- C₂H₆-adsorbed α-cristobalite SiO₂ (101) surface, 4.9 single silanol groups/nm², intact molecule, surface coverage 0.61 nm^-2: r²SCAN+rVV10 (remark: this method missed its lab check) adsorption energy (negative if bound) -0.25 eV